Calculated properties

## ordered Ge0.625Si0.375 in P-43m
PET-OMat-S (machine-learned potential) results
average volume per atom: 22 A^3/atom